Computed values

Task: estimate the DFT (r2SCAN) result for Mo segregated at the Σ5 (210)[001] symmetric tilt grain boundary in fcc Cu (X_Cu substitutional at the GB, distance to GB plane 2.6 Å, one X atom per 0.86 nm²) (remark: this method missed its lab check).
Answer: impurity segregation energy with respect to the substitutional position in bulk Cu (negative = attractive) -0.17 eV